Computed values

[PBE] Pt7NiGe3Si5 (Pm), -2.4% biaxial strain in the (001) plane: calculated band gap E_g = 0.00 eV